(101) surface of α-cristobalite SiO<sub>2</sub> with a single-silanol density of 4.9 nm⁻², Cl atom (in Cl2H2NZr; bonded to Zr; one of 2 alike) of the adsorbed product of the step O-ZrCl3* + NH3 → O-ZrCl2(NH2)* + HCl (earlier: ZrCl4 binds at O-H and loses Cl as HCl), coverage 0.61 per nm² / PBEsol ΔSCF on r2SCAN+rVV10 geometries (remark: not checked against measurements; the product may have lower forms) / chemical shift ΔE<sub>b</sub> of the chlorine 2p3/2 binding energy relative to chlorine bonded to zirconium in ZrCl<sub>4</sub> vapour: -1.28 eV
amorphous InGaZnO4 with 6.9 OH per nm², Cl atom (bonded to Si, and to Zn of the surface; accepting an H bond from O) of intact adsorbed SiCl4, coverage 0.86 per nm² / r2SCAN ΔSCF on r2SCAN+rVV10 geometries (remark: not checked against measurements; one small patch, and a learned potential made the glass; the surface is metastable, as it has a lower form; at best metastable, as a reacted form is lower) / chemical shift ΔE<sub>b</sub> of the chlorine 2p3/2 binding energy relative to chlorine bonded to silicon in SiCl<sub>4</sub> vapour: -3.17 eV / Cl 2p3/2 BE shift, initial-state part (reference: Cl bonded to Si in gas-phase SiCl<sub>4</sub>): -1.47 eV / final-state term of ΔBE(Cl 2p3/2) vs. gas-phase SiCl<sub>4</sub> (reference Cl bonded to Si): -1.70 eV
adsorbate-free Ru(0001), Cl atom (in C2H6ClSi; bonded to Si, and to Ru of the surface) of reacted SiMe2Cl2 (split into C2H6ClSi (on Ru) and Cl (on Ru)), coverage 0.99 per nm² / r2SCAN ΔSCF on r2SCAN+rVV10 geometries (remark: not checked against measurements; other products may be lower) / core-level Cl 2p3/2 binding-energy shift (relative to Cl bonded to Si in gaseous SiMe2Cl2, after adding the adsorbate-free surface's work function): -1.82 eV / initial-state part of the Cl 2p3/2 shift (relative to Cl bonded to Si in gaseous SiMe2Cl2, after adding the adsorbate-free surface's work function): 1.11 eV / final-state (screening) part of the Cl 2p3/2 shift (relative to Cl bonded to Si in gaseous SiMe2Cl2, after adding the adsorbate-free surface's work function): -2.93 eV
bare (-111) surface of monoclinic HfO<sub>2</sub>, Cl atom (bonded to Hf of the surface) of reacted Si2Cl6 (split into Cl4Si2 (on Hf and O) and 2 × Cl (on Hf)), coverage 0.76 per nm² / HSE06 ΔSCF on r2SCAN+rVV10 geometries (remark: not checked against measurements; other products may be lower) / chemical shift ΔE<sub>b</sub> of the chlorine 2p3/2 binding energy relative to chlorine bonded to silicon in Si<sub>2</sub>Cl<sub>6</sub> vapour: -3.39 eV
bare Ir(111), Cl atom (in Cl4Ta; bonded to Ta, and to Ir of the surface; one of 3 alike) of the adsorbed product of the step TaCl5 → TaCl4* + Cl*, coverage 0.98 per nm² / PBEsol ΔSCF on r2SCAN+rVV10 geometries (remark: not checked against measurements; the product may have lower forms) / Cl 2p3/2 core-electron binding energy (CEBE) shift, with the work function of the surface without adsorbate added, vs. the mean CEBE of the inequivalent Cl atoms attached to Ta in an isolated TaCl<sub>5</sub> molecule: -1.58 eV
adsorbate-free Cu(111), Cl atom (bonded to 3 Cu of the surface) of reacted ClF (split into F (on Cu) and Cl (on Cu)), coverage 1.14 per nm² / RPBE ΔSCF on r2SCAN+rVV10 geometries (remark: not checked against measurements; other products may be lower) / Cl 2p3/2 binding energy shift relative to Cl bonded to F in gas-phase ClF (work function of the adsorbate-free surface added): -6.29 eV
bare α-Al2O3(0001), Cl atom (bonded to Al of the surface; Cl-surface Al 2.13 Å) of reacted SiH2Cl2 (split into SiH2 (on O) and 2 × Cl (on Al)), coverage 0.73 per nm² / HSE06 ΔSCF on r2SCAN+rVV10 geometries (remark: not checked against measurements; other products may be lower) / chemical shift ΔE<sub>b</sub> of the chlorine 2p3/2 binding energy relative to chlorine bonded to silicon in SiH<sub>2</sub>Cl<sub>2</sub> vapour: -3.64 eV
adsorbate-free Mo(110), Cl atom (bonded to Hf, and to Mo of the surface; one of 3 alike) of intact adsorbed HfCl4, coverage 0.89 per nm² / r2SCAN ΔSCF on r2SCAN+rVV10 geometries (remark: not checked against measurements) / Cl 2p3/2 binding energy shift relative to Cl bonded to Hf in gas-phase HfCl<sub>4</sub> (work function of the adsorbate-free surface added): -2.42 eV / Cl 2p3/2 initial-state shift vs. Hf-bound Cl in HfCl<sub>4</sub>(g), adsorbate-free surface work function added: 0.14 eV / Cl 2p3/2 final-state shift (screening part only) vs. Hf-bonded Cl in HfCl<sub>4</sub>(g), after adding the adsorbate-free surface work function: -2.56 eV